{"formula": "bilayer of α-In2Se3-type Ga2Se3 (fourfold side down) midway between AbBcA BaAcB and AbBcA CbBaC stacking", "case": "stacking listed bottom to top, anions in uppercase", "xc": "r2SCAN+rVV10", "remark": "not checked against measurements", "energy relative to AbBcA BaAcB stacking [meV per unit cell]": 16.39, "perpendicular distance between facing atomic planes of neighbouring layers [Å]": 3.373, "electrostatic potential offset between vacuum plateaus (top minus bottom) [mV]": -2492.9}